## polar orthorhombic (Pca21) ZrO2 with Ca on 3.12% of the cation sites and compensating vacancies on 1.56% of the O sites, clamped to the polar phase's (111) plane at -1% biaxial strain, in its own lowest orientation, one quasi-random Zr31CaO63 cell
r2SCAN+rVV10 results
effective coordination number of calcium: 6.0
d_mean(Ca), bond length: 2.293 angstrom
effective coordination number of zirconium: 6.7
d_mean(Zr), bond length: 2.137 angstrom
effective coordination number of oxygen: 3.4
d_mean(O), bond length: 2.138 angstrom

## Ir(111), with a quarter layer of O in fcc hollows (2×2), surface O atom (bonded to Ir, and to Si of the adsorbate; 0.8 Å above the adsorbate-free surface's top heavy atom) beside intact adsorbed SiF2, coverage 0.98 per nm²
RPBE ΔSCF on r2SCAN+rVV10 geometries results
remark: its lab check passed, but had no case like this; a bond of the surface opens
O 1s binding energy (referenced to the Fermi level, calibrated to one measured line): 529.00 eV

## gaseous Sn(CH2SiMe3)Cl3, name: trichloro(trimethylsilylmethyl)tin
ωB97M-V//ωB97X-D3(BJ) results
remark: the ion is at best metastable
cation relaxation energy (E_relaxed − E_neutral geometry): -0.76 eV

## the aqueous equilibrium [Ni(H2O)6]²⁺ + C6H5O⁻ ⇌ [Ni(C6H5O)(H2O)5]⁺ + H2O, ligand, in any protonation state: phenolate
LC-ωPBE-D3(BJ)/SMD//B3LYP-D4 with no outer waters results
remark: the same calculation in ωB97M-V/SMD missed its lab check; the method's mean absolute error on like measurements is 8.8 log units
common logarithm of the equilibrium binding constant at 25 °C: 8.4

## α-quartz SiO2(0001) with 9.7 OH per nm², all in geminal Si(OH)2 pairs, etch step (*O)SiF3 + HF(g) → *OH + SiF4(g) (HF breaking the last Si-O back bond, with a neighbouring group of the surface as the proton's relay; once the site has reacted with 1 HF), surface unit cell of 1.44 nm²
HSE06-D3(BJ)//r2SCAN+rVV10 results
remark: not checked against measurements
ΔE_ads before reaction (negative if bound): -0.56 eV
E_rxn, isolated reactants to isolated products: -0.24 eV
energy change from the separated reactants to the products as adsorbed, desorption not included: -0.59 eV
desorption energy of the gaseous reaction product: 0.35 eV

## gas-phase dissociative ionization e⁻ + AlMe2(NiPr2) → AlMe2⁺ + NiPr2 + 2 e⁻
ωB97M-V//ωB97X-D3(BJ) results
remark: not checked against measurements
reaction threshold energy from thermochemistry at 0 K: 10.07 eV

## Si(111) with a full layer of Cl, one on each top Si atom, etch step H(g) → H (on the site's own Si), with the surface's Si-Si (the named bond) parted (the first reaction of H• near the Si-Si back bond of (*Si)2SiCl2; once the site has reacted with 1 Cl2), surface unit cell of 1.15 nm²
HSE06-D3(BJ)//r2SCAN+rVV10 results
remark: this method missed its lab check on barriers; an adsorbed atom starts beneath the surface; another bond may react more easily; includes the strain of a crowded layer; semilocal DFT tends to lower or remove radicals' barriers; the path was followed in a higher electronic state
activation barrier relative to the adsorbed state: 0.19 eV
transition-state energy relative to the separated reactants: 0.17 eV
overall energy barrier (largest energy rise from any state to any later state): 0.19 eV

## HfSiO4 (I41/amd), interstitial H next to interstitial H, in its lowest form at each charge
hybrid DFT (HSE06) results
remark: not checked against measurements
minimum principal component of the elastic dipole tensor for q = 0 (positive = expansive): 1.1 eV
median of the three elastic dipole tensor eigenvalues for the defect with charge 0 (positive when the crystal tends to expand): 3.3 eV
highest principal component of the elastic dipole tensor, P_max (charge state 0, positive for expansion of the host): 9.1 eV

## gas-phase dissociative electron attachment e⁻ + BH2(NMe3) → BH(NMe3) + H⁻
PBE0-D3(BJ)//ωB97X-D3(BJ) results
remark: not checked against measurements; a ground state's spin is unsure
reaction threshold energy from thermochemistry at 0 K: 3.68 eV

## Ba-substituted perovskite SrTiO3 (4 Ba on Sr sites per 8 formula units), one quasi-random cell, (110) film at +2% biaxial strain, space group Cc, pseudocubic axes a ≤ b
DFT (LDA) results
remark: not checked against measurements; for one orientation of the dopants; the cell is polar, so this may be a frozen ferroelectric's response; omits the quantum motion that keeps real SrTiO3 non-polar; includes local shifts around the defects
ionic polarisation using formal charges: 22.3 μC/cm2

## Ag at the fcc Cu Σ9 (221)[1-10] symmetric tilt GB, 1 solute atom per 0.77 nm²
DFT (r2SCAN) results
remark: only its sign was checked against measurements
solute-induced change in the work of separation per solute atom in the Rice-Wang model, lowest-energy site on either fracture surface (negative = embrittling): -0.52 eV
Δ(2γ_int), solute at its most stable site on either fracture surface: -0.11 J m⁻²

## amorphous In-Ga oxide (In:Ga = 1:5), O atom (neighbours Ga at 1.87 Å (which has 4 O), Ga at 1.90 Å (5 O), Ga at 1.93 Å (4 O); 2.35 Å from the defect) at interstitial H (charge -1; as H on metal; nearest metals Ga at 1.7 Å, Ga at 1.8 Å, Ga at 2.3 Å, Ga at 2.8 Å and In at 3.3 Å)
r2SCAN ΔSCF results
remark: not checked against measurements; a learned potential made the glass; usually not the lowest form at this charge; without the cell's charged background, about 0.2 eV higher per unit of positive charge
ΔBE(O 1s) relative to the O mean in the defect-free film: -0.13 eV

## dissociative attachment process e + PH(OH) → H + P(OH)⁻ in the gas phase
CCSD(T)//ωB97X-D3(BJ) results
remark: not checked against measurements
reaction threshold energy from thermochemistry at 0 K: 2.51 eV

## HI adsorbed on Ru(0001), with a quarter layer of O in hcp hollows (2×2), coverage 0.99 per nm², intact
vdW-DF2 results
remark: at best metastable, as a reacted form is lower in r2SCAN+rVV10
length of the shortest adsorbate-to-surface I-Ru bond: 2.96 angstrom

## one Ca atom on free-standing pristine graphene
rev-vdW-DF2 on r2SCAN+rVV10 geometries results
remark: not checked against measurements; assumes that the spin changes freely
penetration barrier through the sheet from the landing site: 10.78 eV

## w-aluminum nitride, O interstitial (O_i), charge -1, spin 1/2, about Cs symmetry, nucleus: Al with 5 N at 1.92 to 2.05 Å, 2.05 Å from the atom with the most spin
hybrid DFT (HSE06) results
remark: this charge is never the stable one
²⁷Al quadrupolar coupling constant: 2.23 MHz
η: 0.76
spin-up minus spin-down electron count in the atom's Voronoi cell: 0.018 electrons
site-projected net spin of s character (PAW sphere): -0.002 electrons
Np↑ − Np↓ in the atom's PAW sphere: 0.006 electrons
integrated d spin density inside the atomic PAW sphere: 0.009 electrons

## AuAl (P21/m), off-center C on Au's site, the 2e Au site whose nearest neighbor is Al at 2.61 Å, cell with β = 92°
RPBE results
remark: not checked against measurements; a host atom left its site as it relaxed; may depend on the cell's size
formation energy relative to the most stable C site in the extreme Au-rich limit, where a native defect has zero formation energy: 0.00 eV
formation energy relative to the most stable C site in the extreme Al-rich limit, where a native defect has zero formation energy: 0.00 eV
formation energy above that of the most favorable C site, for chemical potentials at the middle of their allowed range: 0.00 eV

## bare Mo(110), ordered monolayer of the thiol C12H26S (R-SH → RS* + ½ H2, R = dodecyl), 3.58 molecules per nm², 1 per cell
rev-vdW-DF2 results
remark: not checked against measurements
per-molecule reaction energy ΔEr (from the uncoated surface and gaseous reactant, ΔEr < 0 favorable): -3.47 eV
grafting energy per unit area from the vapour onto the ungrafted surface (negative = favourable): -12.4 eV/nm²
work function Φ of the uncoated substrate: 4.82 eV

## fluorinated α-Al2O3 (0001) surface with an F coverage of 15.3 nm⁻², reaction AlI2* + F* + SiI4(g) → AlI3* + SiFI3(g) at a top Al atom (originally bonded to 3 O and 3 F), surface unit cell of 1.37 nm²
HSE06-D3(BJ)//r2SCAN+rVV10 results
remark: not checked against measurements
reaction energy for uptake of the ligand: 0.26 eV

## gaseous germanium dichloride (GeCl2), Cl atom (bonded to Ge; one of 2 alike), molecule in isolation
r2SCAN on r2SCAN+rVV10 geometries results
ground-state partial charge on Cl from Bader analysis: -0.55 e
Cl Bader charge (core-hole state, incl. hole charge): 0.13 e

## cubic tantalum (Ta) (Im-3m), freestanding 0.44-nm-diameter nanowire oriented along the [110] direction, 4-atom repeat unit
RPBE on rescaled r2SCAN geometries results
remark: run without spin, though it may be magnetic
density of states at the Fermi level: 1.30 states/(eV atom)

## protolytic elimination of HF from MoF5 + HI to form MoF4I in the gas phase
CCSD(T)//ωB97X-D3(BJ) results
remark: the same calculation in ωB97M-V missed its lab check on activation energies; its basis overbinds saddles with such heavy atoms, so the barrier is probably too low
enthalpy of the doublet transition state relative to the separated reactants at 298 K: 8.6 kJ mol⁻¹

## zinc-blende Si0.5Ge0.5 (F-43m), vacancy-vacancy pair (VSi–VGe), an ordered alloy, charge -2, spin 1, about Cs symmetry, nucleus: Si with 4 Ge at 2.40 to 2.42 Å, 2.42 Å from the atom with the most spin, mean of 2 alike
PBEsol on HSE06 geometries results
remark: not a gapped ground state in this method; the isotropic part lacks core polarization
A_iso(²⁹Si): -7.85 MHz
b(²⁹Si) (A∥ = a + 2b): -1.98 MHz

## bare amorphous InGaZnO4, reaction Hf(NMe2)3* → Hf(NMe2)2* + NMe2* (further dissociation; following Hf(NMe2)4 → Hf(NMe2)3* + NMe2*; the grafted Hf is bonded to two O of the surface), 1.16 nm² cell
HSE06-D3(BJ)//r2SCAN+rVV10 results
remark: not checked against measurements; one patch of a glass that a learned potential made; other bonds change too
ΔE‡ (from an intermediate): 0.96 eV
reverse barrier from an intermediate: 1.25 eV